First-principles data

- L21 NbCo2Al, (001) in-plane biaxial strain of -0.8%: PBEsol+DMFT largest lasting magnetic moment of any d shell in the paramagnetic regime 0.565 μB, largest instantaneous d-electron local moment 1.708 μB, effective mass enhancement 2.065
- Sr2Ag2NiO2Se2 (No. 139): PBEsol+DMFT largest lasting magnetic moment of any d shell in the paramagnetic regime 1.826 μB, largest instantaneous d-electron local moment 1.876 μB
- ScTi (No. 164), (2,2) superlattice: PBEsol+DMFT largest lasting magnetic moment of any d shell in the paramagnetic regime 0.165 μB, largest instantaneous d-electron local moment 1.678 μB, effective mass enhancement 1.093
- FeCo2NiN (No. 123), with the lattice vectors of FeCo2PdN: PBEsol+DMFT largest lasting magnetic moment of any d shell in the paramagnetic regime 2.372 μB, largest instantaneous d-electron local moment 2.665 μB
- LaMnFePb2 (No. 119): PBEsol+DMFT (remark: not the ground state) largest lasting magnetic moment of any d shell in the paramagnetic regime 3.707 μB, largest instantaneous d-electron local moment 3.814 μB
- V2MoAl (P42/mmc): PBEsol+DMFT largest lasting magnetic moment of any d shell in the paramagnetic regime 0.348 μB, largest instantaneous d-electron local moment 1.907 μB, effective mass enhancement 1.300
- BaSrCaFeO5 (No. 44), under 2 GPa pressure: PBEsol+DMFT largest lasting magnetic moment of any d shell in the paramagnetic regime 2.434 μB, largest instantaneous d-electron local moment 2.707 μB
- Ti2SSeTe2 (No. 156): PBEsol+DMFT largest lasting magnetic moment of any d shell in the paramagnetic regime 0.113 μB, largest instantaneous d-electron local moment 1.562 μB, effective mass enhancement 1.144
- PtNiGeSi (No. 31): PBEsol+DMFT largest lasting magnetic moment of any d shell in the paramagnetic regime 0.044 μB, largest instantaneous d-electron local moment 0.986 μB, effective mass enhancement 1.114
- BaMoN2 (No. 129), with the lattice vectors of BaSnN2: PBEsol+DMFT largest lasting magnetic moment of any d shell in the paramagnetic regime 0.568 μB, largest instantaneous d-electron local moment 1.758 μB, effective mass enhancement 1.712
- TiHfCN (No. 119): PBEsol+DMFT largest lasting magnetic moment of any d shell in the paramagnetic regime 0.072 μB, largest instantaneous d-electron local moment 1.482 μB, effective mass enhancement 1.106
- TiSnPtSe6 (No. 149), under 3 GPa pressure: PBEsol+DMFT largest lasting magnetic moment of any d shell in the paramagnetic regime 0.103 μB, largest instantaneous d-electron local moment 1.431 μB, effective mass enhancement 1.095
- NiCuTe (No. 216), under 5 GPa pressure: PBEsol+DMFT largest lasting magnetic moment of any d shell in the paramagnetic regime 0.060 μB, largest instantaneous d-electron local moment 0.916 μB, effective mass enhancement 1.169
- V2AuC (No. 166): PBEsol+DMFT largest lasting magnetic moment of any d shell in the paramagnetic regime 0.165 μB, largest instantaneous d-electron local moment 1.810 μB, effective mass enhancement 1.231
- VPt (P4/mmm): PBEsol+DMFT largest lasting magnetic moment of any d shell in the paramagnetic regime 0.367 μB, largest instantaneous d-electron local moment 1.944 μB, effective mass enhancement 1.398
- MnCo2Pd (No. 99): PBEsol+DMFT largest lasting magnetic moment of any d shell in the paramagnetic regime 3.587 μB, largest instantaneous d-electron local moment 3.739 μB
- ZrNi2In3 (No. 191): PBEsol+DMFT largest lasting magnetic moment of any d shell in the paramagnetic regime 0.042 μB, largest instantaneous d-electron local moment 0.947 μB, effective mass enhancement 1.145
- CaTiIr2Ge (No. 119): PBEsol+DMFT largest lasting magnetic moment of any d shell in the paramagnetic regime 0.103 μB, largest instantaneous d-electron local moment 1.574 μB, effective mass enhancement 1.049
- Ru3Mo3Al2 (R32): PBEsol+DMFT largest lasting magnetic moment of any d shell in the paramagnetic regime 0.115 μB, largest instantaneous d-electron local moment 1.759 μB, effective mass enhancement 1.147
- CaCo2O6 (P-31m), +2.25% uniaxial strain along [11-20], other dimensions held: PBEsol+DMFT largest lasting magnetic moment of any d shell in the paramagnetic regime 1.402 μB, largest instantaneous d-electron local moment 2.003 μB, effective mass enhancement 2.839
- Nb3CrC4 (No. 221): PBEsol+DMFT largest lasting magnetic moment of any d shell in the paramagnetic regime 1.719 μB, largest instantaneous d-electron local moment 2.477 μB
- CrIr5 (No. 65), with the lattice vectors of CrCu5: PBEsol+DMFT largest lasting magnetic moment of any d shell in the paramagnetic regime 0.386 μB, largest instantaneous d-electron local moment 1.960 μB, effective mass enhancement 1.147
- Tl3VSe4 (No. 217), (111) in-plane biaxial strain of +1.5%: PBEsol+DMFT largest lasting magnetic moment of any d shell in the paramagnetic regime 0.040 μB, largest instantaneous d-electron local moment 1.767 μB
- fluorite-type CoSi2 (Fm-3m), -1% biaxial strain in the (001) plane: PBEsol+DMFT largest lasting magnetic moment of any d shell in the paramagnetic regime 0.064 μB, largest instantaneous d-electron local moment 1.271 μB, effective mass enhancement 1.106